DFT results

Ag4 Br5 Cl2 in #2 by r2SCAN+rVV10 -> plasma frequency 1.45 eV, rms Fermi velocity 2.17 ×10⁵ m/s, resistivity times mean free path 55.0 ×10⁻¹⁶ Ω m², lowest plasma frequency 0.62 eV, highest plasma frequency 1.96 eV, resistivity times mean free path along best axis 29.3 ×10⁻¹⁶ Ω m²
strontium zinc tungstate (Sr$_2$ZnWO$_6$) in #14 by r2SCAN -> electrons per atom (filled shells, Zn 3d) 9.9, band centre from the valence band top (filled shells, Zn 3d) -4.06 eV, electrons per atom (filled shells, W 5d) 3.1, band centre from the valence band top (filled shells, W 5d) -4.32 eV, electrons per atom (filled shells, O 2p) 5.1, band centre from the valence band top (filled shells, O 2p) -2.25 eV
C9H18Cl4N3O2P3 in P-1 by r2SCAN+rVV10 shifted to the HSE06 gap -> onset of direct absorption at 1 per μm 5.91 eV, calculated onset above band gap 0.05 eV, onset of direct absorption at 10 per μm 7.47 eV, direct absorption at 589 nm 0.00 per μm, efficiency of an ideal solar cell 0.5 μm thick by direct absorption 0.0 %
BaAg4Br6 in I-42m by r2SCAN+rVV10 -> mean Bader basin volume (Ag) 22.3 Å³, mean Bader basin volume (Ba) 28.1 Å³, mean Bader basin volume (Br) 34.5 Å³
Hf1 Sn2 in #63 by r2SCAN -> states at the Fermi level per eV per atom of its element (Hf 5d) 0.48, states at the Fermi level per eV per atom of its element (Sn 5s) 0.046, states at the Fermi level per eV per atom of its element (Sn 5p) 0.14
Sr2AuN in R-3m by r2SCAN shifted to the HSE06 gap -> refractive index at 589 nm (across c) 3.50, refractive index at 589 nm (along c) 3.99
B6 C3 Nb1 Th2 in #191 by r2SCAN -> interband ε2 (3 eV) 10, interband ε2 (5 eV) 8.5
K1 Mo2 O14 P3 in #4 by r2SCAN -> energy above hull 0.0 meV/atom, cohesive energy 5.36 eV/atom, density 3.02 g/cm³